First-principles data

intermetallic Ca₃CoIn₃Sn₂ [P6̄2m], Cd_Sn defect, 1 of 6 replaced | vdW-DF-cx | density of states within about 0.4 eV of the Fermi level: 0.592 states/eV per atom
Ti3Zn2O, (001) film, about 8 Å thick (on the ordered crystal's own axes), with Hf for the outermost Ti | r2SCAN meta-GGA | density of states within about 0.2 eV of the Fermi level: 0.646 states/eV per atom | spin polarisation near the Fermi level: -1.58 % | largest spin moment on one atom: 1.041 μB